{"formula": "BaTaRhO₆", "sg": "P312, No. 149", "case": "Cl(O), 16.7% Cl", "xc": "PBEsol", "net spin moment of the cell [μB]": 1, "largest spin moment on one atom [μB]": 0.490}
{"formula": "BaMgS2O8", "sg": "R-3", "case": "Te substituting for S, 1 in 8", "xc": "LDA", "calculated widest gap near the Fermi level [eV]": 3.207, "calculated gap between filled and empty levels [eV]": 3.207}
{"formula": "Ta8Ru", "sg": "I4/mmm", "case": "(110) surface, 13.8 Å film", "xc": "r2SCAN", "surface energy [J/m2]": 2.74}
{"formula": "LaTeO₄F", "sg": "C2/m, No. 12", "xc": "mTASK", "calculated widest gap near the Fermi level [eV]": 5.088, "calculated gap between filled and empty levels [eV]": 5.088}
{"formula": "Pd₂Au₅Zn", "sg": "Pbam, No. 55", "case": "neutral V(Pd), 32-atom cell, from the pure elements", "xc": "PBEsol", "formation energy [eV]": 1.25}
{"formula": "Ga₃AlP₂As₂", "sg": "Cmm2, No. 35", "case": "neutral P(Ga) (site 2 of 2), 32-atom cell, from the pure elements", "xc": "LDA", "remark": "doubtful: it includes the strain energy of another functional's geometry", "formation energy [eV]": 2.46}
{"formula": "HfZrVN3", "sg": "Imm2", "case": "(010) surface, 6.7 Å film", "xc": "HSE06", "net magnetic moment [μB/atom]": 0.37}
{"formula": "YNb₂B₆", "sg": "P6/mmm, No. 191", "case": "(101̄0) face, 18.8 Å film", "xc": "r2SCAN", "work function [eV]": 5.04}
{"formula": "Ti₃Co", "sg": "Imm2, No. 44", "xc": "PBEsol", "formation energy [eV/atom]": -0.18}
{"formula": "Y4CSeS2", "sg": "P2/m", "case": "P substituting for Se, 16.7% P", "xc": "LDA", "density of states within about 0.4 eV of the Fermi level [states/eV per atom]": 0.282}
{"formula": "KRuTeO6", "sg": "P312", "xc": "PBEsol", "remark": "not the ground state", "net magnetic moment [μB/atom]": 0.30}
{"formula": "TiSiGe", "sg": "Fdd2, No. 43", "case": "neutral V(Ti), 36-atom cell", "xc": "PBEsol", "density of states within about 0.4 eV of the Fermi level [states/eV per atom]": 0.429}
{"formula": "AuAg8", "sg": "I4/mmm", "case": "(110) surface, 12.2 Å film", "xc": "LDA", "density of states within about 0.2 eV of the Fermi level [states/eV per atom]": 0.308}
{"formula": "Ru₂CoCuAl₂", "sg": "P4/mmm, No. 123", "case": "(110) face, 4.1 Å film", "xc": "r2SCAN", "density of states within about 0.2 eV of the Fermi level [states/eV per atom]": 0.860, "spin polarisation near the Fermi level [%]": -35.21, "largest spin moment on one atom [μB]": 1.336}
{"formula": "Hf₅Sn₃", "sg": "P6₃/mcm, No. 193", "xc": "r2SCAN", "density of states within about 0.4 eV of the Fermi level [states/eV per atom]": 0.547}
{"formula": "Cu6InO8Cl", "sg": "Fm-3m", "case": "neutral Cu vacancy, 32-atom cell, from the pure elements", "xc": "r2SCAN", "formation energy [eV]": 2.78}
{"formula": "PuCoC₂", "sg": "Amm2, No. 38", "case": "(010) face, 4.5 Å film", "xc": "rVV10", "surface energy [J/m2]": 2.25}
{"formula": "Au2Al", "sg": "Fm-3m", "xc": "rev-vdW-DF2", "density of states within about 0.2 eV of the Fermi level [states/eV per atom]": 0.337, "mean Fermi velocity [10⁵ m/s]": 12.96}
{"formula": "CdHg₂ZnTe₄", "sg": "P4̄m2, No. 115", "case": "neutral V(Te) (next to 2 Cd and 2 Hg), 32-atom cell", "xc": "LDA", "calculated widest gap near the Fermi level [eV]": 0.445, "calculated gap between filled and empty levels [eV]": 0.445}
{"formula": "Y₄AuCu₂Zn", "sg": "R3̄m, No. 166", "case": "Li(Au), 1 in 4", "xc": "r²SCAN+SOC", "remark": "doubtful: it includes the strain energy of another functional's geometry", "substitution energy [eV]": 2.11}
{"formula": "AgBSe₂", "case": "Ga(B) in a sheet, 1 in 8", "xc": "PBEsol", "calculated widest gap near the Fermi level [eV]": 1.349, "calculated gap between filled and empty levels [eV]": 1.349}
{"formula": "Cd₃Zn₂Se₄Te", "sg": "R3m, No. 160", "case": "neutral V(Zn) (next to 4 Se), 40-atom cell", "xc": "HSE06", "remark": "doubtful: the moment doesn't fit the electron count, so bands are partly filled on this k-mesh", "calculated widest gap near the Fermi level [eV]": 1.095, "calculated gap between filled and empty levels [eV]": 0.000, "net spin moment of the cell [μB]": 1, "largest spin moment on one atom [μB]": 0.231}
{"formula": "Ba₄Mg₄Ag₄AlGa₃", "sg": "R3m, No. 160", "xc": "PET-OMAD-S (machine-learned potential)", "bulk modulus [GPa]": 33}
{"formula": "Ag₂Sc₂CdInAl₂", "sg": "Cmmm, No. 65", "xc": "PET-MAD-S 1.6 (machine-learned potential)", "volume [Å³/atom]": 19.3}